* 2H-MoTe2 (P63/mmc), F on Te's site: r2SCAN+rVV10 net atomic charge of F from Bader analysis, defect charge state +1 -0.74 e, net atomic charge of F from Bader analysis, defect charge state 0 -0.75 e